DFT results

hexagonal Rb-Sn-Bi compound RbSnBi (P63mc), Pb at the Sn position, 1 of 8 replaced / HSE06 hybrid DFT / calculated largest eigenvalue gap in the neighborhood of the Fermi level: 0.219 eV / calculated HOMO-LUMO energy gap ΔEHL: 0.219 eV
triclinic iron dititanate (FeTi2O5) (P-1) / HSE06 hybrid DFT (remark: doubtful) / calculated largest eigenvalue gap in the neighborhood of the Fermi level: 1.674 eV